DFT results

amorphous WO3, interstitial O by hybrid DFT (HSE06) (remark: this method missed its lab check; a learned potential made the glass; often inside a band) -> site-to-site standard deviation of the vertical transition level (+1 → 0) relative to the valence band maximum 0.35 eV
non-crystalline O0.6667Hf0.1667Si0.1667, Te-on-Hf substitution by hybrid DFT (HSE06) (remark: this method missed its lab check; a learned potential made the glass) -> site-to-site standard deviation of the vertical transition level (+2 → +1) relative to the valence band maximum 0.53 eV, site-to-site standard deviation of the vertical transition level (+1 → 0) relative to the valence band maximum 0.34 eV, site-to-site standard deviation of the vertical transition level (-1 → 0) relative to the valence band maximum 0.77 eV
non-crystalline N-Si (42.9 at.% Si, balance N), Zr-on-Si substitution by hybrid DFT (HSE06) (remark: this method missed its lab check in oxides; a learned potential made the glass) -> site-to-site standard deviation of the vertical transition level (-1 → 0) relative to the valence band maximum 0.22 eV
non-crystalline Si0.4N0.4O0.2, In-on-Si substitution by hybrid DFT (HSE06) (remark: this method missed its lab check in oxides; a learned potential made the glass) -> site-to-site standard deviation of the vertical transition level (0 → -1) relative to the valence band maximum 0.49 eV